compound  symmetry  method  result
B20Na3  Cmmm, orthorhombic  DFT-r2SCAN  B 2p electron count per atom (filled states) 2.4; centre of gravity of the occupied B 2p states with respect to the Fermi energy -4.56 eV
AuCdORb2  P21/m, monoclinic  r2SCAN+rVV10  color coordinate L* 61; CIELAB a* 9; b* value 7; C* 11
Cr5MoV6  Cmmm, orthorhombic  DFT-r2SCAN  intraband plasma frequency 5.21 eV; root-mean-square Fermi velocity 3.62 ×10⁵ m/s; ρλ 7.32 ×10⁻¹⁶ Ω m²; lowest Drude plasma frequency 4.75 eV; maximum Drude plasma frequency 6.01 eV; resistivity–mean free path product along the best axis 5.50 ×10⁻¹⁶ Ω m²
CrPt6Cu5  Immm  DFT-r2SCAN  volume per atom 13.6 Å³ per atom